DFT results

compound & space group & case & theory & remark & defect formation enthalpy ΔH_f [eV] \\
\hline
SnSiC2 & P63mc, hexagonal & neutral Si vacancy (VSi), 32-atom supercell, referenced to the pure elements & DFT-r2SCAN & doubtful: it includes the strain energy of another functional's geometry & 6.17 \\
AlGaN2 & R-3m & neutral Al-on-Ga antisite, 28-atom cell, from the pure elements & r²SCAN+rVV10 & doubtful: it includes the strain energy of another functional's geometry & -2.43 \\
Mg2SnS3 & Immm, orthorhombic & neutral S vacancy (VS) (site 1 of 2), 30-atom supercell, referenced to the pure elements & SevenNet-l3i5 (machine-learned potential) & - & 2.14 \\
Li2Be2GeS & P4mm, tetragonal & neutral Ge vacancy (VGe), 24-atom supercell, referenced to the pure elements & PBE+D3(BJ) & doubtful: it includes the strain energy of another functional's geometry & 3.15 \\
ZnSnAs2 & P3m1, trigonal & neutral Zn vacancy (VZn), 36-atom supercell, referenced to the pure elements & DFT-PBE & - & 1.85 \\
Hf2NbTi3C6 & C2/m, monoclinic & neutral Ti vacancy (VTi) (site 2 of 2), 24-atom supercell, referenced to the pure elements & DFT-r2SCAN & doubtful: it includes the strain energy of another functional's geometry & 9.03 \\
Hg4S2TeSe & P-4m2 & neutral Hg interstitial, 32-atom cell, from the pure elements & PET-MAD-S 1.6 (machine-learned potential) & - & 1.31 \\
LaYO3 & P3m1, trigonal & neutral O vacancy (VO) (12-fold site), 30-atom supercell, referenced to the pure elements & vdW-DF & doubtful: it includes the strain energy of another functional's geometry & 6.87 \\
Mo3Re & P4/mmm, tetragonal & neutral Mo vacancy (VMo) (next to 4 Mo and 4 Re), in the rhenium-rich limit, using a cell of 32 atoms & PET-OMAD-S (machine-learned potential) & - & 2.46 \\
AlSb & I-4m2, tetragonal & neutral Al vacancy (VAl), in-plane strain: +1.6% biaxial, plane: (001), cell size: 54 atoms, μ_Al at the Al-rich limit & DFT-PBEsol & - & 2.49 \\
MgCdTe2 & R3m, rhombohedral & neutral antisite Te on the Mg sublattice (TeMg), 28-atom supercell, referenced to the pure elements & DFT-PBE & - & 2.98 \\
Ti4NbN5 & C2/m, monoclinic & neutral N vacancy (VN) (next to 2 Nb and 4 Ti), 30-atom supercell, referenced to the pure elements & rev-vdW-DF2 & doubtful: it includes the strain energy of another functional's geometry & 2.69 \\